Q: What does r2SCAN give for Y2CoNiC [P4/mmm]?
A: The field gradient Vzz (Ni) is 1.85 ×10²¹ V/m², the field gradient's asymmetry (Ni) is 0.00, the quadrupole coupling size (Ni) is 7.25 MHz, the highest NQR line (Ni) is 3.63 MHz, the field gradient Vzz (C) is -2.81 ×10²¹ V/m² and the field gradient's asymmetry (C) is 0.00.

Q: What does r2SCAN+rVV10 give for hexagonal AgAuTe2Tl2 [P-6m2, hexagonal]?
A: The sunlight absorbed by an opaque piece is 60 %, the daylight through a 10 nm film is 28 %, the width of hyperbolic range is 0.00 eV and the mean interband ε2 from 800 to 2500 nm is 5.3.

Q: What does r2SCAN give for trigonal Mn2S3 [P-31c, trigonal]?
A: The states at the Fermi level per eV per atom of its element (Mn 3d) is 0.47 and the states at the Fermi level per eV per atom of its element (S 3p) is 0.34.

Task: estimate the r2SCAN+rVV10 result for rhombohedral Ce3NaRb3Se8 [R-3m, rhombohedral].
Answer: quadrupole coupling size (Na) 0.822 MHz, highest NQR line (Na) 0.411 MHz, field gradient Vzz (Ce) 10.3 ×10²¹ V/m² and field gradient's asymmetry (Ce) 0.23

Q: What does r2SCAN+rVV10 give for orthorhombic Ag2Br4KRb [I222, orthorhombic]?
A: The electron density of states mass is 0.94 m_e, the effective density of conduction states at 300 K is 2.3e+19 per cm³, the distance to the next conduction band is 1.53 eV, the hole mass is 0.64 m_e, the hole density of states mass is 0.76 m_e and the effective density of valence states at 300 K is 1.6e+19 per cm³.

Task: estimate the r2SCAN result for SrMg3 [R-3m].
Answer: mean Bader basin volume (Sr) 24.4 Å³ and mean Bader basin volume (Mg) 31.4 Å³

Q: What does r2SCAN+rVV10 give for monoclinic Br6KLiNb [C2/c, monoclinic]?
A: The other spins edge below the valence band top is 1.85 eV and the other spins edge above the conduction band bottom is 0.47 eV.

Task: estimate the r2SCAN result for Hf5VFe4 [P4/mmm].
Answer: mean Bader charge (Hf) 1.16 e, mean Bader charge (V) -0.46 e and mean Bader charge (Fe) -1.33 e